Computed values

* triclinic C14H22Cl4N4 (P-1, no. 2): HSE06 computed least direct gap 4.06 eV, computed band gap with spin-orbit coupling 4.02 eV
* rhombohedral PaNdO4 (R-3m, no. 166): HSE06 (remark: 4f levels left out) computed least direct gap 5.12 eV, computed band gap with spin-orbit coupling 4.75 eV, computed least direct gap with spin-orbit coupling 4.85 eV
* tetragonal ZnSr2O2BrCl (I4mm, no. 107): HSE06 computed least direct gap 4.91 eV, computed band gap with spin-orbit coupling 3.25 eV
* orthorhombic calcium chromate(VI) (Cmcm, no. 63): HSE06 computed least direct gap 3.68 eV, computed band gap with spin-orbit coupling 3.68 eV
* monoclinic CoLaCsO4 (P2_1/m, no. 11): r2SCAN+U computed least direct gap 1.79 eV
* Mg2Ti4O9 (P-3c1): HSE06 computed least direct gap 0.91 eV
* monoclinic CdSrRbCl5 (C2/c, no. 15): HSE06 computed least direct gap 5.51 eV, computed band gap with spin-orbit coupling 5.49 eV
* CaAl2Si2O8 (P-1): HSE06 computed least direct gap 6.74 eV, computed band gap with spin-orbit coupling 6.64 eV
* C12H17FN2O3 (P-1): HSE06 computed least direct gap 4.06 eV, computed band gap with spin-orbit coupling 4.06 eV
* Sr2PuZrN4 (P2/m): HSE06 computed least direct gap 0.62 eV
* monoclinic CrInO4Cl (C2/m, no. 12): r2SCAN computed least direct gap 2.71 eV
* tetragonal PaRb3Se8 (I-42m, no. 121): HSE06 computed least direct gap 2.24 eV, computed band gap with spin-orbit coupling 2.05 eV, computed least direct gap with spin-orbit coupling 2.09 eV